- NiW2B2 (Immm): r2SCAN + SOC (remark: The undoped crystal's own electrons and holes change the coefficient by 10 μV/K or more up to 10²¹ per cm³ at 300 K, up to 10²¹ at 600 K and up to 10²¹ at 900 K, and the second set's often at heavier doping and lower temperature too. Those values hang on the overlap, and on giving electrons and holes the same relaxation time. r2SCAN can close a real gap. HSE06 gives these bands no gap) Seebeck coefficient Sa of the undoped material at 300 K 18 uV/K, Seebeck coefficient Sa of the undoped material at 600 K 26 uV/K, Seebeck coefficient Sa of the undoped material at 900 K 23 uV/K, Seebeck coefficient Sb of the undoped material at 300 K 4 uV/K, Seebeck coefficient Sb of the undoped material at 600 K 29 uV/K, Seebeck coefficient Sb of the undoped material at 900 K 42 uV/K
- Pd4Li15 (I-43d): r2SCAN ρ(300 K) 30.0 micro-ohm cm